At the PBEsol ΔSCF on HSE06 geometries level, a Si atom (bonded to 4 O at 1.58 to 1.84 Å; 3.2 Å from the defect's centre; 5.9 Å into the amorphous SiO2 from the other interface) at an O vacancy (charge +2; 4.6 Å into the amorphous SiO2 from the interface) in a stack of 4H-SiC(1-100) with an overlayer of SiO$_2$ (remark: atoms' shifts narrowly missed their lab check; one small model of the interface; atoms move off their sites; a final state kept from drawing electrons into an empty level; the frozen core made Si's shifts 12% too large in test molecules; not converged with the cell's size) shows a XPS binding-energy shift of Si 2p from the same atom's defect-free value of 1.49 eV and an initial-state contribution to the Si 2p core-level shift relative to the same atom without the defect of 1.52 eV.